BiAlCrO6 in P4_2nm by DFT (r2SCAN) -> separation of the two highest valence bands in the VBM spin channel 0.00 eV
Ca2TaVO6 in P-1 by r2SCAN+U -> separation of the two highest valence bands in the VBM spin channel 0.03 eV